Simulation summary

Compound & Symmetry & Case & Functional & low-frequency dielectric constant \\
\hline
RbO2Cl & Cmcm & +1.8% shear strain between [001] and [100] & r²SCAN+D4 & 5.5 \\
Ruddlesden-Popper barium orthostannate & - & (001)-plane biaxial strain: +0.8% & DFT-r2SCAN & 18.2 \\